Q: What does a learned potential (on structures that it relaxed and DFT didn't) give for AgAsH₂InPSr₂ (Pmna, #53) (ion: H, by: vacancy, directions: 1)?
A: The Em(V_H) along the lowest-barrier path (MLIP) is 0.69 eV.